Computed values

Within DFT (r2SCAN), BaZrF6 (R-3m) is found to have a Ba 5p PDOS per atom integrated over occupied states of 6.0, a Ba 5p-band center vs. VBM (occupied states) of -8.47 eV, a Zr 4d PDOS per atom integrated over occupied states of 1.5, a Zr 4d-band center vs. VBM (occupied states) of -2.48 eV, a F 2p PDOS per atom integrated over occupied states of 5.6 and a F 2p-band center vs. VBM (occupied states) of -1.41 eV.
Ti2WPd (P4/mmm, #123) was studied in DFT (r2SCAN), where its maximum ρλ over the transport axes equals 13.0 ×10⁻¹⁶ Ω m².